Simulation summary

Formula; Space group; System; Method; Remark; Surface formation energy [J m-2]
In2Al3PAs4(010) slab; Cm; film thickness 4.1 Å; HSE06; -; 0.57
Mg2Cd2S3Te(11-20) slab; R3m; film thickness 8.4 Å; r2SCAN+rVV10; doubtful: it includes the strain energy of another functional's geometry; 0.51
SrCaSn(110) slab; F-43m; film thickness 13.6 Å; WC; doubtful: it includes the strain energy of another functional's geometry; 0.60
SrZn2P2(11-20) slab; P-3m1; film thickness 4.0 Å; HSE06; -; 0.67